DFT results

With AM05, we obtain for Sn$_{3}$Ge$_{3}$S$_{2}$Te$_{4}$ in Cm (remark: doubtful: the gap is so narrow that the bands may be inverted) an electron band mass of 0.24 m_0.
With DFT (PBEsol), we obtain for LiAgSc$_{2}$Se$_{3}$Te in P1 an electron band mass of 1.02 m_0.
With mBJ, we obtain for CuAgCdSnS$_{4}$ in I$\bar{4}$ an electron band mass of 0.19 m_0.
With r2SCAN+SOC, we obtain for BaSrBiI in R3m an electron band mass of 0.39 m_0.
With DFT (PBEsol), we obtain for CaAg$_{2}$Te$_{2}$ in P$\bar{3}$m1 an electron band mass of 0.11 m_0.
With DFT (PBEsol), we obtain for BaAu$_{2}$HfSe$_{3}$S in P1 an electron band mass of 0.58 m_0.
With TASK, we obtain for KNa$_{2}$BiBr$_{6}$ in R3 (remark: doubtful) an electron band mass of 4.92 m_0.
With optB86b-vdW, we obtain for CdSnO$_{3}$ in R3c an electron band mass of 0.16 m_0.
Calculations on Mg$_{3}$BeN$_{2}$O in P4/mmm with DFT (PBEsol) yield an electron band mass of 0.24 m_0.
With optB88-vdW, we obtain for HfZrTiS6 in P312 an electron band mass of 0.64 m_0.
Calculations on Cs$_{2}$AuF in R$\bar{3}$m with vdW-DF2 yield an electron band mass of 0.41 m_0.
With HSE06 hybrid DFT, we obtain for NaGaS$_{2}$ in P$\bar{3}$m1 an electron band mass of 0.45 m_0.
With PBEsol+U, we obtain for BaNiZnF$_{6}$ in P312 (remark: doubtful) an electron band mass of 0.53 m_0.
With r2SCAN meta-GGA, we obtain for Ag3TaSe4 in P-43m (remark: doubtful) an electron band mass of 0.56 m_0.
With HSE06 hybrid DFT, we obtain for Cd$_{3}$ZnSe$_{2}$Te$_{2}$ in R3m an electron band mass of 0.11 m_0.
With r2SCAN+D3(BJ), we obtain for BTeF in R3m an electron band mass of 0.34 m_0.